Calculated properties

A gold interstitial defect in β-Si3N4 in P6_3/m (N↑ − N↓ equivalent to 1 μB at q = 0 and 0 μB at q = -1) was studied in DD-r2SCAN, where its (0/-) acceptor level above the valence band equals 4.11 eV and its (0/-) acceptor level below the conduction band equals 2.84 eV.

Within r2SCAN+rVV10, the vacancy V_W in free-standing ML 2H-WS2 (2% tensile biaxial strain) (remark: such values missed their lab check) is found to have a (-/2-) double acceptor level above the valence band of 1.80 eV, a (-/2-) double acceptor level below the conduction band of -0.33 eV and a defect level ε(-1/-2) with respect to the vacuum level of -4.02 eV.

C on P's site in zinc-blende InP in F-43m was studied in DD-RSH-CAM + a hydrogenic model with r2SCAN's band mass (remark: this method missed its lab check), where its (0/-) acceptor level above the valence band equals 0.04 eV and its (0/-) acceptor level below the conduction band equals 1.41 eV. In experiments on InP (F-43m), the defect level above the valence band is 41.3 meV, or 0.0413 eV (for C, acceptor) and the defect level above the valence band is 43 meV (for C, acceptor, photoluminescence).

Within HSE06 + a hydrogenic model with r2SCAN's band mass, tellurium-site carbon in α-GeTe in R3m (remark: spin-orbit coupling matters here, and is left out; this method missed its lab check) is found to have a (0/-) acceptor level above the valence band of 0.00 eV, a (0/-) acceptor level below the conduction band of 0.72 eV, a (-/2-) double acceptor level above the valence band of 0.00 eV and a (-/2-) double acceptor level below the conduction band of 0.72 eV.